Simulation summary

With PET-MAD-S 1.6 (machine-learned potential), we obtain for rhombohedral Pb3MgSe2Te2 (R3m, No. 160) a GH of 20.65 GPa, a polycrystalline Young's modulus (Hill) of 53.43 GPa, an elastic constant C11 of 67.70 GPa, an elastic constant C12 of 30.04 GPa, an elastic constant C13 of 32.75 GPa and an elastic constant C33 of 62.02 GPa.
With PET-OMat-S (machine-learned potential), we obtain for monoclinic Ca2V2O7 (calcium pyrovanadate) (C2/m, No. 12) a GH of 28.19 GPa, a polycrystalline Young's modulus (Hill) of 74.77 GPa, a Poisson's ratio (Hill) of 0.326, a polycrystalline longitudinal elastic wave velocity vl of 6.160 km/s, a polycrystalline transverse sound velocity of 3.129 km/s and a ΘD (elastic) of 419.5 K.
With rigid-ion Morse (force field), we obtain for hexagonal BaCa3O4 (P6_3/mmc, No. 194) a GH of 41.64 GPa, a polycrystalline Young's modulus (Hill) of 107.3 GPa, an elastic constant C11 of 126.4 GPa, an elastic constant C12 of 66.48 GPa, an elastic constant C13 of 42.64 GPa and an elastic constant C33 of 213.6 GPa.
Calculations on tetragonal ZrTiCo2Cu2In2 (P-4m2, No. 115) with MACE-MPA-0 (machine-learned potential) yield a GH of 40.74 GPa, a polycrystalline Young's modulus (Hill) of 111.3 GPa, an elastic constant C11 of 209.4 GPa, an elastic constant C12 of 84.45 GPa, an elastic constant C13 of 123.8 GPa and an elastic constant C33 of 165.4 GPa.
Calculations on tetragonal Ti2W2N3 (I4/mmm, No. 139) with PET-OMat-S (machine-learned potential) yield a GH of 170.9 GPa, a polycrystalline Young's modulus (Hill) of 431.8 GPa, an elastic constant C11 of 607.3 GPa, an elastic constant C12 of 125.6 GPa, an elastic constant C13 of 154.4 GPa and an elastic constant C33 of 656.9 GPa.
With optPBE-vdW, we obtain for trigonal Hg3Se2Te (P3m1, No. 156) a GH of 10.68 GPa, a polycrystalline Young's modulus (Hill) of 29.29 GPa, an elastic constant C11 of 56.21 GPa, an elastic constant C12 of 30.35 GPa, an elastic constant C13 of 26.71 GPa and an elastic constant C33 of 61.30 GPa.
With MACE-MPA-0 (machine-learned potential), we obtain for VZr2TiN4 (Cmmm) a GH of 114.2 GPa, a polycrystalline Young's modulus (Hill) of 295.1 GPa, a Poisson's ratio (Hill) of 0.292, a polycrystalline longitudinal elastic wave velocity vl of 7.797 km/s, a polycrystalline transverse sound velocity of 4.224 km/s and a ΘD (elastic) of 632.1 K.
With PBEsol, we obtain for cubic Ba3SnTe4 (Pm-3m, No. 221) a GH of 17.19 GPa, a polycrystalline Young's modulus (Hill) of 44.15 GPa, an ω_max(Γ) of the simulation cell of 119.6 cm⁻¹, a Poisson's ratio (Hill) of 0.284, a polycrystalline longitudinal elastic wave velocity vl of 3.235 km/s and a polycrystalline transverse sound velocity of 1.777 km/s.
With EAM (force field), we obtain for MoPd2Au2 (P-3m1) a GH of 31.52 GPa, a polycrystalline Young's modulus (Hill) of 88.46 GPa, an elastic constant C11 of 197.5 GPa, an elastic constant C12 of 134.6 GPa, an elastic constant C13 of 118.0 GPa and an elastic constant C33 of 237.9 GPa.
Calculations on rhombohedral LuZrPSe (R3m, No. 160) with PET-MAD-S 1.6 (machine-learned potential) yield a GH of 57.12 GPa, a polycrystalline Young's modulus (Hill) of 144.2 GPa, an elastic constant C11 of 161.4 GPa, an elastic constant C12 of 53.91 GPa, an elastic constant C13 of 75.72 GPa and an elastic constant C33 of 186.1 GPa.
Calculations on tetragonal Ag5Sn2 (P4/mmm, No. 123) with MACE-MPA-0 (machine-learned potential) yield a GH of 8.48 GPa, a polycrystalline Young's modulus (Hill) of 24.26 GPa, an elastic constant C11 of 72.23 GPa, an elastic constant C12 of 44.40 GPa, an elastic constant C13 of 59.19 GPa and an elastic constant C33 of 60.79 GPa.
With PET-OMAD-S (machine-learned potential), we obtain for cubic InYAuAg (F-43m, No. 216) a GH of 25.15 GPa, a polycrystalline Young's modulus (Hill) of 69.10 GPa, an elastic constant C11 of 108.3 GPa, an elastic constant C12 of 82.86 GPa, an elastic constant C44 of 39.53 GPa and a Poisson's ratio (Hill) of 0.374.
Calculations on tetragonal YScV2O8 (I-4, No. 82) with LDA yield a GH of 58.18 GPa, a polycrystalline Young's modulus (Hill) of 157.3 GPa, an ω_max(Γ) of the simulation cell of 842.6 cm⁻¹, an enthalpy of mixing ΔH_mix from the I41/a end members ScVO4 and YVO4 of 12.32 meV atom⁻¹, a Poisson's ratio (Hill) of 0.352 and a polycrystalline longitudinal elastic wave velocity vl of 7.321 km/s.
With PET-OMat-S (machine-learned potential), we obtain for TaNbN2 (P-6) a GH of 169.6 GPa, a polycrystalline Young's modulus (Hill) of 429.5 GPa, an elastic constant C11 of 503.2 GPa, an elastic constant C12 of 215.2 GPa, an elastic constant C13 of 173.3 GPa and an elastic constant C33 of 627.8 GPa.
Calculations on tetragonal Ga4GeP2Se (I-42m, No. 121) with SevenNet-0 (machine-learned potential) yield a GH of 20.15 GPa, a polycrystalline Young's modulus (Hill) of 54.03 GPa, an elastic constant C11 of 73.75 GPa, an elastic constant C12 of 45.22 GPa, an elastic constant C13 of 46.37 GPa and an elastic constant C33 of 86.16 GPa.
With PET-OMAD-S (machine-learned potential), we obtain for Cs2ScAlTe4 (C2) a GH of 5.02 GPa, a polycrystalline Young's modulus (Hill) of 13.19 GPa, an ω_max(Γ) of the simulation cell of 332.8 cm⁻¹, an enthalpy of mixing ΔH_mix from the C2/c end members CsAlTe2 and CsScTe2 of -17.87 meV atom⁻¹, a Poisson's ratio (Hill) of 0.315 and a polycrystalline longitudinal elastic wave velocity vl of 2.080 km/s.
Calculations on cubic Ti6PdSn (Pm-3, No. 200) with r2SCAN yield a GH of 61.69 GPa, a polycrystalline Young's modulus (Hill) of 160.1 GPa, an elastic constant C11 of 231.7 GPa, an elastic constant C12 of 81.92 GPa, an elastic constant C44 of 54.19 GPa and a Poisson's ratio (Hill) of 0.298.
With SevenNet-l3i5 (machine-learned potential), we obtain for Sc2Sn (P63/mmc) a GH of 20.54 GPa, a polycrystalline Young's modulus (Hill) of 55.71 GPa, an elastic constant C11 of 105.0 GPa, an elastic constant C12 of 67.29 GPa, an elastic constant C13 of 33.84 GPa and an elastic constant C33 of 104.2 GPa.
Calculations on monoclinic AgSbS (C2/m, No. 12) with PET-OMat-S (machine-learned potential) yield a GH of 14.99 GPa, a polycrystalline Young's modulus (Hill) of 36.80 GPa, a Poisson's ratio (Hill) of 0.227, a polycrystalline longitudinal elastic wave velocity vl of 2.732 km/s, a polycrystalline transverse sound velocity of 1.623 km/s and a ΘD (elastic) of 181.9 K.
With MACE-MPA-0 (machine-learned potential), we obtain for trigonal RbMoSO6 (P312, No. 149) a GH of 21.98 GPa, a polycrystalline Young's modulus (Hill) of 57.96 GPa, an elastic constant C11 of 147.2 GPa, an elastic constant C12 of 93.33 GPa, an elastic constant C13 of 13.47 GPa and an elastic constant C33 of 50.88 GPa.
With SevenNet-l3i5 (machine-learned potential), we obtain for tetragonal CsBiF4 (P4/mmm, No. 123) a GH of 25.22 GPa, a polycrystalline Young's modulus (Hill) of 65.41 GPa, an elastic constant C11 of 104.5 GPa, an elastic constant C12 of 34.80 GPa, an elastic constant C13 of 25.67 GPa and an elastic constant C33 of 102.0 GPa.
With PET-MAD-S 1.6 (machine-learned potential), we obtain for rhombohedral HgGa4P4S (R3m, No. 160) a GH of 42.43 GPa, a polycrystalline Young's modulus (Hill) of 106.8 GPa, an elastic constant C11 of 133.8 GPa, an elastic constant C12 of 42.80 GPa, an elastic constant C13 of 37.03 GPa and an elastic constant C33 of 164.3 GPa.
With r2SCAN, we obtain for trigonal Hf2N2S (P-3m1, No. 164) a GH of 90.08 GPa, a polycrystalline Young's modulus (Hill) of 232.0 GPa, an elastic constant C11 of 316.7 GPa, an elastic constant C12 of 156.6 GPa and an elastic constant C13 of 103.0 GPa.
Calculations on monoclinic Cd2ICl5 (C2, No. 5) with HSE06 yield a GH of 1.22 GPa, a polycrystalline Young's modulus (Hill) of 3.02 GPa, an ω_max(Γ) of the simulation cell of 280.2 cm⁻¹, an enthalpy of mixing ΔH_mix from the C2 end members CdI3 and CdCl3 of -114.3 meV atom⁻¹, a Poisson's ratio (Hill) of 0.236 and a polycrystalline longitudinal elastic wave velocity vl of 1.139 km/s.
Calculations on orthorhombic BaCaAg4Si4 (Cmmm, No. 65) with MACE-MPA-0 (machine-learned potential) yield a GH of 32.08 GPa, a polycrystalline Young's modulus (Hill) of 83.37 GPa, a Poisson's ratio (Hill) of 0.299, a polycrystalline longitudinal elastic wave velocity vl of 4.440 km/s, a polycrystalline transverse sound velocity of 2.376 km/s and a ΘD (elastic) of 286.0 K.
With MACE-MPA-0 (machine-learned potential), we obtain for orthorhombic Ti4Ta3VMn2 (Amm2, No. 38) a GH of 30.25 GPa, a polycrystalline Young's modulus (Hill) of 84.84 GPa, an ω_max(Γ) of the simulation cell of 255.2 cm⁻¹, a Poisson's ratio (Hill) of 0.403, a polycrystalline longitudinal elastic wave velocity vl of 4.382 km/s and a polycrystalline transverse sound velocity of 1.770 km/s.
Calculations on trigonal MgCdHgTe3 (P3m1, No. 156) with PBEsol yield a GH of 13.13 GPa, a polycrystalline Young's modulus (Hill) of 35.49 GPa, an elastic constant C11 of 62.17 GPa, an elastic constant C12 of 31.75 GPa and an elastic constant C13 of 26.93 GPa.
With PET-OMAD-S (machine-learned potential), we obtain for beta-NbNO a GH of 117.7 GPa, a polycrystalline Young's modulus (Hill) of 306.0 GPa, a Poisson's ratio (Hill) of 0.300, a polycrystalline longitudinal elastic wave velocity vl of 8.005 km/s, a polycrystalline transverse sound velocity of 4.278 km/s and a ΘD (elastic) of 648.0 K.
With PET-MAD-S 1.6+D3(BJ) (machine-learned potential), we obtain for Rb2Na2HgP2 (R-3m) a GH of 5.41 GPa, a polycrystalline Young's modulus (Hill) of 14.84 GPa, an elastic constant C11 of 32.20 GPa, an elastic constant C12 of 10.12 GPa, an elastic constant C13 of 12.60 GPa and an elastic constant C33 of 42.12 GPa.
Calculations on tetragonal AlGa2PAs2 (I-4m2, No. 119) with SevenNet-l3i5 (machine-learned potential) yield a GH of 33.67 GPa, a polycrystalline Young's modulus (Hill) of 86.48 GPa, an elastic constant C11 of 118.5 GPa, an elastic constant C12 of 30.92 GPa, an elastic constant C13 of 51.66 GPa and an elastic constant C33 of 95.46 GPa.
Calculations on rhombohedral ZnHg3S2Te2 (R3m, No. 160) with PET-MAD-S 1.6 (machine-learned potential) yield a GH of 15.35 GPa, a polycrystalline Young's modulus (Hill) of 41.51 GPa, an elastic constant C11 of 72.36 GPa, an elastic constant C12 of 34.53 GPa, an elastic constant C13 of 31.15 GPa and an elastic constant C33 of 82.19 GPa.
Calculations on cubic LiZrPtGa (F-43m, No. 216) with PET-MAD-S 1.6 (machine-learned potential) yield a GH of 43.37 GPa, a polycrystalline Young's modulus (Hill) of 117.2 GPa, an elastic constant C11 of 157.0 GPa, an elastic constant C12 of 119.0 GPa, an elastic constant C44 of 74.52 GPa and a Poisson's ratio (Hill) of 0.352.